DFT results

## monoclinic LaScPd5PtSi (space group Cm)
PBEsol results
electronic density of states near the Fermi level (within about 0.4 eV): 0.371 states/eV per atom

## Ni5Cu2Ga (space group I4/mmm), neutral Ni vacancy (next to 4 Ga and 8 Ni), 32-atom cell
N12 results
electronic density of states near the Fermi level (within about 0.4 eV): 1.114 states/eV per atom
electron spin polarization in an energy window around E_F: -7.52 %
net magnetic moment of the simulation cell (spin only): 1.437 Bohr magnetons
largest atomic spin magnetic moment: 0.139 Bohr magnetons

## hexagonal Pt2Ni12Ge7 (space group P-6), Si_{Ge} (site 1 of 3), 1-in-14 replacement
HSE06 results
electronic density of states near the Fermi level (within about 0.4 eV): 0.256 states/eV per atom

## tetragonal BaMg2AgIn (space group I4mm)
HSE06 results
electronic density of states near the Fermi level (within about 0.4 eV): 0.625 states/eV per atom

## hexagonal WSnS2Se2 (space group P-6m2)
optB88-vdW results
electronic density of states near the Fermi level (within about 0.4 eV): 0.372 states/eV per atom

## W2SnTeS3Se2, sheet
PBEsol results
remark: doubtful
electronic density of states near the Fermi level (within about 0.4 eV): 0.279 states/eV per atom
mixing enthalpy ΔH_mix with respect to W2SnS4Se2 and W2SnTe4Se2 in the same 2D structure: -19.27 meV atom⁻¹

## HfTaV2Ge2 (space group Cmcm)
PBEsol results
electronic density of states near the Fermi level (within about 0.4 eV): 0.475 states/eV per atom

## Hf2AlN MAX phase, N_{i}×, 32-atom supercell
r²SCAN+SOC results
electronic density of states near the Fermi level (within about 0.4 eV): 0.339 states/eV per atom

## rhombohedral Nb3MoS7Se (space group R3m)
HLE17 results
electronic density of states near the Fermi level (within about 0.4 eV): 0.583 states/eV per atom

## orthorhombic PdNi3B2 (space group Fmm2)
r²SCAN-L results
electronic density of states near the Fermi level (within about 0.4 eV): 0.598 states/eV per atom

## trigonal Pd7Cu2 (space group P-31m), Zn_{Cu}, 25% Zn-doped
HSE06 results
electronic density of states near the Fermi level (within about 0.4 eV): 0.739 states/eV per atom

## tetragonal W4C3 (space group I4/mmm), Si_{C} (site 2 of 2), 1-in-15 replacement
HSE06 results
electronic density of states near the Fermi level (within about 0.4 eV): 0.325 states/eV per atom